TaMo [Cmmm, no. 65]; the Boltzmann equation for a metal (r²SCAN, scaled by Ziman's formula, with PBEsol's spin-orbit correction); r2SCAN Ziman electron-phonon resistivity at 77 K, SOC-corrected where applicable: 0.99 μΩ-cm